Simulation summary

[rev-vdW-DF2//r2SCAN+rVV10] α-cristobalite SiO2(101) surface with a single-silanol density of 4.9 nm⁻², reaction O-Hf(C5H5)(NMe2)2* + iPrOH → O-Hf(C5H5)(NMe2)(OiPr)* + HNMe2 (co-reactant's ligand exchange; following O-H* + HfCp(NMe2)3 → O-Hf(C5H5)(NMe2)2* + HNMe2; the grafted Hf is bonded to one O of the surface), 1.63 nm² supercell (remark: r2SCAN+rVV10 missed its lab check on barriers; a higher saddle may lie on the way; a lower path may exist; other bonds change too): reverse barrier (from the adsorbed products) = 1.14 eV
[ωB97M-V//r2SCAN+rVV10] Si(001)-(2×1):H surface, apart from the reacting sites, reaction SiH3* + H* → SiH2* + H2(g) (elimination from an adsorbed fragment; the group's H leaves with the other site's H) at the two atoms of one dimer (Si-SiH3 and Si-H), 2.36 nm² supercell (remark: not checked against measurements; the path's product lies well above the lowest): reverse barrier (from the adsorbed products) = 0.16 eV